First-principles data

When LiTl7Sn8P8S32 [P1] is calculated with HSEsol, the calculated energy gap including spin-orbit interaction is 2.13 eV, the mass density is 4.44 g/cm3 and the energy above the convex hull of competing phases is 11 meV atom⁻¹. We ran DFT (r2SCAN) on Ni2Te3O8 [C2/c] and found that its shear modulus is 39 GPa and its Young's modulus of elasticity is 95 GPa. We ran DFT (r2SCAN) on SrNb6O16 [Amm2] and found that its net magnetic moment μ is 0.0 μ_B/atom. We ran r2SCAN+rVV10 on In2BiSe(11-23) [P-3m1] and found that its surface energy per unit area is 0.5 J/m². We ran r2SCAN+rVV10 on HfTi2N2 [Immm] and found that its formation energy is -1.7 eV/atom. When Sm2GaTe [Cmcm] is calculated with DFT (r2SCAN), the formation energy is -1.2 eV/atom. When a neutral vacant Zn site in ordered Mg0.25Zn0.75Se [I-42m] is calculated with DFT (r2SCAN), the ΔM_tot per vacancy is 1.93 μB. When CaIn2Se4 [R-3m] is calculated with r2SCAN+rVV10, the shear modulus is 13 GPa and the Young's modulus of elasticity is 34 GPa.